{"compound": "RhPt2", "space_group": "P-3m1", "system": "(0001)-plane biaxial strain: +0.75%", "method": "PBE", "lowest optical phonon frequency at Γ (imaginary shown as negative) [1/cm]": 75.71}
{"compound": "rocksalt RbH", "system": "(001)-plane biaxial strain: +0.75%", "method": "PBEsol", "lowest optical phonon frequency at Γ (imaginary shown as negative) [1/cm]": 416.5}
{"compound": "TaAs", "space_group": "I41md", "system": "(001)-plane biaxial strain: +1%", "method": "MACE-MPA-0 (machine-learned potential)", "lowest optical phonon frequency at Γ (imaginary shown as negative) [1/cm]": 109.5}
{"compound": "palmierite-type Sr3P2O8", "system": "(0001)-plane biaxial strain: -0.8%", "method": "LDA", "lowest optical phonon frequency at Γ (imaginary shown as negative) [1/cm]": 59.94, "average high-frequency dielectric constant": 3.252, "n_avg (long-wavelength limit, mean over directions)": 1.803, "birefringence (n_e − n_o)": 0.011}
{"compound": "PbGeSi4N8", "space_group": "R3m", "method": "PET-MAD-S 1.6 (machine-learned potential)", "lowest optical phonon frequency at Γ (imaginary shown as negative) [1/cm]": 139.1}
{"compound": "CuZnO2", "space_group": "P-4m2", "method": "PBE", "lowest optical phonon frequency at Γ (imaginary shown as negative) [1/cm]": 72.71}
{"compound": "wurtzite InSb", "space_group": "P63mc", "system": "(0001)-plane biaxial strain: +0.8%", "method": "PBE", "lowest optical phonon frequency at Γ (imaginary shown as negative) [1/cm]": 26.28}
{"compound": "C54 TiSi2", "system": "12 GPa", "method": "PBEsol", "lowest optical phonon frequency at Γ (imaginary shown as negative) [1/cm]": 205.8}
{"compound": "rutile TiO2", "method": "MACE-MPA-0 (machine-learned potential)", "lowest optical phonon frequency at Γ (imaginary shown as negative) [1/cm]": -111.2}
{"compound": "Hg4SSe2Te", "space_group": "P3m1", "method": "PBE", "lowest optical phonon frequency at Γ (imaginary shown as negative) [1/cm]": 18.29}
{"compound": "2H-WSe2", "system": "(0001)-plane biaxial strain: -1.2%", "method": "optB88-vdW", "lowest optical phonon frequency at Γ (imaginary shown as negative) [1/cm]": 21.70}
{"compound": "alpha-Zr", "method": "PET-OMat-S (machine-learned potential)", "lowest optical phonon frequency at Γ (imaginary shown as negative) [1/cm]": 59.01}
{"compound": "WRu", "space_group": "P4/mmm", "method": "PET-OMat-S (machine-learned potential)", "lowest optical phonon frequency at Γ (imaginary shown as negative) [1/cm]": 136.1}
{"compound": "InBNP", "space_group": "P3m1", "system": "4 GPa", "method": "PBEsol", "lowest optical phonon frequency at Γ (imaginary shown as negative) [1/cm]": 124.3}
{"compound": "Sn5Ge4Si", "space_group": "R3m", "method": "GFN1-xTB (tight binding)", "lowest optical phonon frequency at Γ (imaginary shown as negative) [1/cm]": 21.86}
{"compound": "Cu2InAlO4", "space_group": "P-3m1", "method": "r2SCAN+rVV10", "lowest optical phonon frequency at Γ (imaginary shown as negative) [1/cm]": 50.97}